DFT results

compound  symmetry  system  functional  average electron effective mass [m₀]
LaZnPO  #129  (100) biaxial strain, ε = -0.5%  GGA-PBE  0.25